Calculated properties

crystal	symmetry	system	functional	remark	electron affinity χ [eV]
(100)-oriented orthorhombic La₃Ni₂O₇ surface	Cmcm	O termination above La, from the bulk band edges	r2SCAN meta-GGA	-	2.69
(110)-oriented Ag₂Al₂Se₃S surface	C2	Ag termination above Se, from the bulk band edges	HSE06 hybrid DFT	-	3.74
(101)-oriented orthorhombic Ba₂SiO₄ surface	Pnma	2 O termination above Ba, from the bulk band edges	HSE06 hybrid DFT	-	-0.56
silver scandium gallium selenide Ag₂ScGaSe₄	I4̄	(101) face, Ag termination above Se, from the bulk band edges	r2SCAN+rVV10	-	4.36
La3WO6(BO3)	P63	(10-10) surface, ending in 2 O over O, from the bulk band edges	r2SCAN meta-GGA	-	3.43
(101)-oriented LiLa₂HO₃ surface	Immm	a half layer of LiO termination above O, from the bulk band edges	HSE06 hybrid DFT	-	1.62
(111)-oriented Ag₂CdSnSe₃S surface	Cm	Se termination above Sn, from the bulk band edges	r2SCAN+rVV10	-	5.30
(010)-oriented orthorhombic perovskite SrPbO₃ surface	-	a half layer of O termination above SrO, from the bulk band edges	HSE06 hybrid DFT	-	4.87
(001)-oriented orthorhombic perovskite CuSeO₃ surface	-	O termination above 2 O, from the bulk band edges	HSE06 hybrid DFT	-	3.87
gadolinium titanium oxide Gd₂Ti₂O₇	Cmc2₁	(110) face, O termination above Ti, from the bulk band edges	HSE06 hybrid DFT	-	2.52
AuI	P42/ncm	(100) surface, ending in half a plane of Au over I, from the bulk band edges	r2SCAN+rVV10	-	3.83
silver magnesium gallium telluride AgMg₂GaTe₄	I4̄2m	(001) face, a half layer of Mg termination above 2 Te, from the bulk band edges	HSE06 hybrid DFT	-	4.47
(100)-oriented SmSF surface	P4/nmm	a half layer of SmSF termination above SmSF, from the bulk band edges	r2SCAN meta-GGA	4f levels left out	4.04
(001)-oriented beta-BaB₄O₇ surface	-	4 O termination above BaB₄O₃, from the bulk band edges	HSE06 hybrid DFT	-	-0.58
(102)-oriented Ag₂InBS₄ surface	I4̄	S termination above Ag₂InBS₂, from the bulk band edges	r2SCAN meta-GGA	-	4.42
(401̄)-oriented Ge₂SeS₃ surface	Cm	S termination above Se, from the bulk band edges	HSE06 hybrid DFT	-	4.12